Calculated properties

PBEsol predicts that a (100)-oriented surface of CuAl2-type Ta$_2$Ni in I4/mcm, tetragonal (film thickness 6.2 Å) has a density of states within about 0.2 eV of the Fermi level of 1.198 states/eV per atom.
PBEsol gives a (100)-cut slab of PdAu (~9 Å slab cut parallel to the {0001} planes of the hexagonal parent structure) a density of states within about 0.2 eV of the Fermi level of 0.870 states/eV per atom.
PBEsol predicts that a (100)-oriented surface of Zr$_4$TiZn in Cmmm, orthorhombic (film thickness 10.8 Å) has a density of states within about 0.2 eV of the Fermi level of 1.496 states/eV per atom.
r2SCAN+D3(BJ) predicts that a sheet of TaSn2S4Se2 in C2/m (1 layer) has a density of states within about 0.2 eV of the Fermi level of 0.185 states/eV per atom.
r2SCAN gives a (010)-oriented surface of Ba$_3$Sr$_2$Pt in Immm, orthorhombic (film thickness 12.3 Å) a density of states within about 0.2 eV of the Fermi level of 1.004 states/eV per atom.
r2SCAN predicts that a (001)-cut slab of ZrTa$_8$Nb$_2$ (about 7 Å thick, orientation given in the ordered crystal's axes, with hafnium in place of the outermost tantalum) has a density of states within about 0.2 eV of the Fermi level of 1.112 states/eV per atom.
PBEsol gives a (10-10) film of Zr2NiZn3 (about 9 Å thick (on the ordered crystal's own axes), with Hg for the outermost Zn) a density of states within about 0.2 eV of the Fermi level of 0.977 states/eV per atom, a spin polarisation near the Fermi level of -1.11 % and a largest spin moment on one atom of 0.282 μB.
LDA predicts that the (10-10) surface of Mg3TiRh4 in R-3m (5.0 Å film) has a density of states within about 0.2 eV of the Fermi level of 0.517 states/eV per atom.
HSE06 gives the (110) surface of Ti5Rh4Pd in P4/mmm (8.2 Å film) a density of states within about 0.2 eV of the Fermi level of 0.567 states/eV per atom.
HSE06 gives a (001)-oriented surface of Ta$_4$NbC$_4$ in I4/m, tetragonal (film thickness 6.7 Å) (remark: doubtful) a density of states within about 0.2 eV of the Fermi level of 0.280 states/eV per atom.
SOGGA predicts that a (001)-oriented surface of CaNi$_4$Sn$_6$ in I-42m, tetragonal (film thickness 9.4 Å) has a density of states within about 0.2 eV of the Fermi level of 0.524 states/eV per atom.
LDA predicts that an ultrathin sheet of WReS$_4$ in Cm, monoclinic (1-layer) has a density of states within about 0.2 eV of the Fermi level of 0.540 states/eV per atom.
PBEsol predicts that a (001)-cut slab of Ti$_3$Zn$_2$O (about 8 Å thick, orientation given in the ordered crystal's axes, with zirconium in place of the outermost titanium) has a density of states within about 0.2 eV of the Fermi level of 0.853 states/eV per atom.
HSE06 gives the (110) surface of MgYCu2 in Fm-3m (4.6 Å film) (remark: doubtful) a density of states within about 0.2 eV of the Fermi level of 0.892 states/eV per atom.
HSE06 gives a (101)-oriented surface of Pd$_5$Cu$_4$ in I4/mmm, tetragonal (film thickness 13.4 Å) a density of states within about 0.2 eV of the Fermi level of 0.392 states/eV per atom.
HSE06 gives the (001) surface of Ni8ZnSi2 in Immm (5.3 Å film) a density of states within about 0.2 eV of the Fermi level of 0.163 states/eV per atom, a spin polarisation near the Fermi level of 65.59 % and a largest spin moment on one atom of 0.938 μB.
LDA gives an ultrathin sheet of PtVMoSe$_6$ in Cm, monoclinic (number of layers: 2) a density of states within about 0.2 eV of the Fermi level of 0.442 states/eV per atom.
r2SCAN predicts that CaLa in P4/nmm, tetragonal has a density of states within about 0.2 eV of the Fermi level of 1.290 states/eV per atom.
BEEF-vdW gives a (001)-oriented surface of MgScGa in Pnma, orthorhombic (film thickness 8.3 Å) a density of states within about 0.2 eV of the Fermi level of 1.107 states/eV per atom.
HSE06 predicts that the (110) surface of Ti2Nb3N5 in I4/mmm (4.3 Å film) has a density of states within about 0.2 eV of the Fermi level of 0.348 states/eV per atom.
PBEsol gives a (100)-oriented surface of Ni$_2$AuIn$_2$ in P4/mbm, tetragonal (film thickness 10.3 Å) a density of states within about 0.2 eV of the Fermi level of 0.571 states/eV per atom.
r2SCAN predicts that the (0001) surface of MgFe6Ge4 in R-3m (13.0 Å film) has a density of states within about 0.2 eV of the Fermi level of 0.434 states/eV per atom, a spin polarisation near the Fermi level of -15.72 % and a largest spin moment on one atom of 2.831 μB.
PBEsol gives a (001)-oriented surface of W$_2$Cr in Cmcm, orthorhombic (film thickness 4.3 Å) a density of states within about 0.2 eV of the Fermi level of 1.062 states/eV per atom.
PBEsol gives a (010)-cut slab of CaPtGa$_2$ (thickness t ≈ 10 Å) a density of states within about 0.2 eV of the Fermi level of 0.474 states/eV per atom.